Calculated properties

rhombohedral InBPSb (R3m, no. 160)
functional: PBE+rVV10L
formation energy: 0.13 eV per atom

ZrWGe2 (P-6m2)
functional: PET-OMat-S (machine-learned potential)
formation energy: 0.02 eV per atom